Calculated properties

Ca2PdIn in P4/mmm, neutral vacancy on the Ca sublattice, 32-atom supercell by vdW-DF3-opt2 => D(E) averaged from about 0.4 eV below to about 0.4 eV above EF 0.498 states/eV per atom
V2Ir9Ni in P4/mmm, neutral vacancy on the Ir sublattice (site 2 of 4), 48-atom supercell by PBEsol => D(E) averaged from about 0.4 eV below to about 0.4 eV above EF 0.912 states/eV per atom
Ni2CuAl in R-3m, Ag substituting for Ni (next to 3 Al and 9 Ni), 6.25% Ag by r2SCAN => D(E) averaged from about 0.4 eV below to about 0.4 eV above EF 0.763 states/eV per atom, electron spin polarization in an energy window around EF -41.24 %, net spin magnetic moment per cell 5.254 μB, maximum atom-resolved spin moment 0.638 μB
TiIr4Zn2Ga in P4/mmm, neutral Ti on the Ir site, 32-atom supercell by PBEsol => D(E) averaged from about 0.4 eV below to about 0.4 eV above EF 0.323 states/eV per atom
W3Si5C8 in Pm, Sn substituting for C (site 6 of 8), 1 in 16 by r2SCAN+SOC (remark: doubtful: the cells may differ in a second way, such as a distortion that only some of them made, so their differences needn't come from the stated change) => D(E) averaged from about 0.4 eV below to about 0.4 eV above EF 0.273 states/eV per atom
HfCrN in P4/nmm, Fe substitutional on Cr, 1 in every 8 substituted by PBEsol+SOC (remark: doubtful) => D(E) averaged from about 0.4 eV below to about 0.4 eV above EF 0.496 states/eV per atom, net spin magnetic moment per cell 2.629 μB, maximum atom-resolved spin moment 1.573 μB, max. abs. orbital moment on a single atom 0.028 μB
Sc2Rh5CuB2 in P4/mbm by MS-B86bl => D(E) averaged from about 0.4 eV below to about 0.4 eV above EF 0.482 states/eV per atom
LiTi3O6 in R3, neutral Ti on the Li site, 40-atom supercell by r2SCAN+rVV10 => D(E) averaged from about 0.4 eV below to about 0.4 eV above EF 0.407 states/eV per atom, electron spin polarization in an energy window around EF 9.07 %, net spin magnetic moment per cell 1.22 μB, maximum atom-resolved spin moment 0.368 μB